Simulation summary

amorphous InGaZnO4 of low density (5.24 g/cm³), In atom (bonded to 5 O; 2.68 Å from the defect) at interstitial H (charge -1; as H on metal; nearest metals Ga at 1.6 Å, In at 2.7 Å, Ga at 2.7 Å, Ga at 2.9 Å and Zn at 2.9 Å); r²SCAN (remark: not checked against measurements; a learned potential made the glass; usually not the lowest form at this charge; without the cell's charged background, about 0.2 eV higher per unit of positive charge; with the core hole its sign may differ); initial-state In 1s binding-energy shift (relative to its element's mean in the defect-free film) 0.27 eV; initial-state In 1s binding-energy shift (relative to the same atom without the defect) -0.10 eV